Calculated properties

Crystal  Symmetry  Case  Theory  Result
NiNbO3  R-3c  -  PET-OMat-S (machine-learned potential)  compression modulus 189 GPa
Ti₂CoCu  P4/mmm  on the lattice of Ti2CoAu  PBEsol+DMFT  calculated VBM–CBM gap 0.0 eV